- C14H9ClN2 (P21): r2SCAN+rVV10 bulk over shear modulus 2.20, longitudinal sound speed 3.77 km/s, transverse sound speed 2.01 km/s, mean sound speed 2.24 km/s, Debye temperature 310 K, minimum lattice thermal conductivity 0.93 W/(m K)
- Y<sub>2</sub>Co<sub>3</sub>Ru<sub>3</sub>B<sub>4</sub> (P2/m): r²SCAN (remark: metallic, and in good metals electrons carry most of the heat) bulk over shear modulus 1.80, longitudinal sound speed 6.74 km/s, transverse sound speed 3.81 km/s, mean sound speed 4.24 km/s, Debye temperature 551 K, minimum lattice thermal conductivity 1.5 W/(m K)